Calculated properties

optB86b-vdW run on AlCo4Ga5Rh2 (space group I4/mmm, no. 139) finished: DOS within ~0.4 eV of EF = 0.477 states/eV per atom, near-EF spin polarization = 10.21 %, largest single-site spin moment (m_max) = 0.249 μ_B